Calculated properties

PBEsol on HSE06 geometries gives a complex of a substitutional Lu impurity at the Hf site and an O-site vacancy in monoclinic HfO2 [P21/c] (charge 0, spin 1/2, on the O site with 3 Hf at a mean 2.08 Å, about C1 symmetry, nucleus: Lu with 6 O at 2.13 to 2.27 Å, part of the defect, 4.05 Å from the atom with the most spin) (remark: the isotropic part lacks core polarization) an isotropic ¹⁷⁵Lu hyperfine coupling a of 327 MHz and an axial ¹⁷⁵Lu hyperfine coupling b (A∥ = a + 2b) of 23.6 MHz.